(100)-oriented aluminum with 12.6 × 10¹⁴ fluorine atoms/cm² added to its bare surface, recoil ejection of F from the surface, single recoil event of 9.717 eV, outermost F knocked outward at 0° to the surface normal, 2 F-Al bonds to the substrate, 1.27 nm² supercell at 0 K; r²SCAN molecular dynamics (remark: the fragment may still share charge with the slab where its flight was stopped); F restoring force (t = 5.56 fs) 4.12 eV/Å; F restoring force (t = 11.84 fs) 3.90 eV/Å; F restoring force (t = 17.94 fs) 2.93 eV/Å; F restoring force (t = 26.51 fs) 1.98 eV/Å; F restoring force (t = 36.59 fs) 1.08 eV/Å; F restoring force (t = 46.11 fs) 0.67 eV/Å